CsSi8H (P21/m) / DFT-HSE06 / calculated direct band gap: 1.61 eV